DFT results

rhombohedral Zr₃O (No. 167), Na_Zr, 1 of 24 replaced by HSE06 → electronic DOS in a window of about ±0.4 eV centered on the Fermi energy 0.416 states/eV per atom